DFT results

| Formula | Space group | Method | Compression modulus [GPa] |
|---|---|---|---|
| W5Ti4 | P-3m1 | r2SCAN | 198 |
| Pt2Ti | I4_1/amd | MACE-MPA-0 (machine-learned potential) | 231 |
| Ta7W | R-3m | SevenNet-l3i5 (machine-learned potential) | 209 |
| Pb2Pd2LaCa | P-3m1 | PBEsol | 70 |